[DFT (PBEsol)] rhodium telluride (Rh3Te8) [R-3, no. 148], Te-site Se (4-fold site), 1/24 substitution: density of states within about 0.4 eV of the Fermi level = 0.351 states/eV per atom
[r2SCAN meta-GGA] calcium hafnium nitride (CaHfN2) [R-3m, no. 166]: computed widest gap near the Fermi level = 0.865 eV, computed gap between filled and empty levels = 0.865 eV
[DFT (PBEsol)] BaRhIrSn2 intermetallic [P4/nmm, no. 129], (100) slab, 9.2 Å thick film: surface energy = 1.0 J/m2
[HSE06 hybrid DFT] YInO3 [Pnma], Ga substituting for In, 25% Ga: lattice constant a = 5.722 Å, lattice constant b = 8.030 Å, lattice constant c = 5.400 Å, mean distance from the doped site to its 6 nearest neighbours = 2.022 Å, change in volume per atom = -3.652 %